According to r2SCAN, an O atom (neighbours Ga at 1.85 Å (which has 4 O), In at 2.09 Å (4 O), In at 2.39 Å (6 O); 3.19 Å from the defect) at an O vacancy (charge +1; the missing O was bonded to 3 In; nearest metals In at 2.0 Å, In at 2.3 Å, In at 2.4 Å, Ga at 3.3 Å and Ga at 3.7 Å) in a-InGaZnO4 at a low density of 4.75 g/cm³ (remark: not checked against measurements; a learned potential made the glass; this form is never the stable one in HSE06) has an isotropic ¹⁷O hyperfine coupling of -47.2 MHz, a principal ¹⁷O hyperfine value (smallest in size) of -30.3 MHz, a principal ¹⁷O hyperfine value (middle in size) of -30.4 MHz and a principal ¹⁷O hyperfine value (largest in size) of -81.0 MHz. At the r2SCAN level, an O atom (neighbours Ga at 1.84 Å (which has 3 O), Ga at 1.88 Å (4 O), In at 2.20 Å (5 O); 2.05 Å from the defect) at an O vacancy (charge +1; the missing O was bonded to 1 In and 2 Ga; nearest metals Ga at 1.5 Å, Ga at 2.0 Å, In at 2.5 Å, Ga at 3.3 Å and Ga at 3.6 Å) in amorphous In-Ga-O with In:Ga = 1:5 (remark: not checked against measurements; a learned potential made the glass; this form is never the stable one in HSE06) shows an isotropic ¹⁷O hyperfine coupling of -60.2 MHz, a principal ¹⁷O hyperfine value (smallest in size) of -44.5 MHz, a principal ¹⁷O hyperfine value (middle in size) of -45.5 MHz and a principal ¹⁷O hyperfine value (largest in size) of -90.8 MHz.